PET-OMat-S (machine-learned potential) predicts that GaVC2 in P3m1, #156 has a volume of 12.2 Å³ per atom.